Computed values

[r2SCAN+rVV10] RuCp2 adsorbed on bare wurtzite ZnO(10-10), molecular adsorbate, areal density 0.75 nm⁻²: shortest Ru_ads–Zn_surf bond distance = 2.92 Å, largest change in Ru–C bond distance upon adsorption = 0.041 Å, largest change in C-C bond length on adsorption = 0.012 Å